First-principles data

HgGa₂Po₄ in I-42m, No. 121 was studied in B3PW91 (remark: doubtful: the k-mesh, or the interpolation on it, may be too coarse), where its theoretical maximum bandgap in the neighbourhood of the Fermi energy equals 0.604 eV and its theoretical HOMO-LUMO energy gap ΔEHL equals 0.604 eV.
A 2D slab of Bi₂S₂Se was studied in HISS, where its theoretical maximum bandgap in the neighbourhood of the Fermi energy equals 1.913 eV and its theoretical HOMO-LUMO energy gap ΔEHL equals 1.913 eV.
Within DFT (PBEsol), wolframite indium orthotantalate in P2/c, No. 13 is found to have a theoretical maximum bandgap in the neighbourhood of the Fermi energy of 3.643 eV and a theoretical HOMO-LUMO energy gap ΔEHL of 3.643 eV.
Within HSE06 hybrid DFT, Zn at the Cd position (ZnCd) in Mg₂CdSe₂Te in Cm, No. 8 (1 in 6) is found to have a theoretical maximum bandgap in the neighbourhood of the Fermi energy of 2.816 eV and a theoretical HOMO-LUMO energy gap ΔEHL of 2.816 eV.
Within HSE06 hybrid DFT, neutral F at an interstitial site (Fᵢ) in barium monouranate in Pbcm, No. 57 (24-atom cell) (remark: doubtful) is found to have a theoretical maximum bandgap in the neighbourhood of the Fermi energy of 2.098 eV.
A neutral vacancy on the Se sublattice (VSe) (site 3 of 6) in RaGa₂SiSe₆ in P1, No. 1 (30-atom cell) was studied in OFR2, where its theoretical maximum bandgap in the neighbourhood of the Fermi energy equals 2.087 eV and its theoretical HOMO-LUMO energy gap ΔEHL equals 2.087 eV.
Within DFT (PBEsol), the neutral Te self-interstitial (Teᵢ) in ordered Hg₀.₂Zn₀.₈S₀.₆Te₀.₄ in Cm, No. 8 (30-atom cell) is found to have a theoretical maximum bandgap in the neighbourhood of the Fermi energy of 0.749 eV and a theoretical HOMO-LUMO energy gap ΔEHL of 0.749 eV.
N substituting for P (site 1 of 2) in Ga7P6As in R3 (1 in 12) was studied in DFT (PBEsol), where its theoretical maximum bandgap in the neighbourhood of the Fermi energy equals 0.941 eV and its theoretical HOMO-LUMO energy gap ΔEHL equals 0.941 eV.
Within HSEsol, LuAgTe₂ in P-3m1, No. 164 is found to have a theoretical maximum bandgap in the neighbourhood of the Fermi energy of 1.107 eV and a theoretical HOMO-LUMO energy gap ΔEHL of 1.107 eV.
Ta at the vanadium position (Ta_V) in H₂VO₃ in C2/c, No. 15 (25% Ta) was studied in HSE06+D3(BJ) (remark: doubtful), where its theoretical maximum bandgap in the neighbourhood of the Fermi energy equals 1.249 eV.
Ge at the As position (GeAs) (site 1 of 2) in ordered Ga₀.₅Al₀.₅As₀.₇₅Sb₀.₂₅ in Cmm2, No. 35 (1 in 12) was studied in HSE06 hybrid DFT, where its theoretical maximum bandgap in the neighbourhood of the Fermi energy equals 0.926 eV and its theoretical HOMO-LUMO energy gap ΔEHL equals 0.000 eV.
Within HSE06 hybrid DFT, O at the N position (ON) (next to 4 Sc and 2 Y) in YSc₆InN₈ in C2/m, No. 12 (1 in 16) is found to have a theoretical maximum bandgap in the neighbourhood of the Fermi energy of 1.546 eV and a theoretical HOMO-LUMO energy gap ΔEHL of 0.000 eV.
Zr₂SnPtSe₈ in P3m1, No. 156 was studied in HSE06+D3(BJ), where its theoretical maximum bandgap in the neighbourhood of the Fermi energy equals 0.538 eV and its theoretical HOMO-LUMO energy gap ΔEHL equals 0.538 eV.
silicon dioxide in P6₃22, No. 182 was studied in DSH, where its theoretical maximum bandgap in the neighbourhood of the Fermi energy equals 10.72 eV and its theoretical HOMO-LUMO energy gap ΔEHL equals 10.72 eV. Experimentally, SiO2 (phase not stated) has a band gap of 9.1 eV (298 K).
Within r2SCAN meta-GGA, neutral Al on the In site (AlIn) (site 4 of 5) in In₅AlN₆ in P3m1, No. 156 (36-atom cell) is found to have a theoretical maximum bandgap in the neighbourhood of the Fermi energy of 0.339 eV and a theoretical HOMO-LUMO energy gap ΔEHL of 0.339 eV.
Within r2SCANh, S at the Se position (SSe) in tiemannite (mercuric selenide) (1 in 27) is found to have a theoretical maximum bandgap in the neighbourhood of the Fermi energy of 0.263 eV and a theoretical HOMO-LUMO energy gap ΔEHL of 0.263 eV. Experimentally, undoped HgSe (F-43m) has a band gap of 0.0 eV (zero-gap material).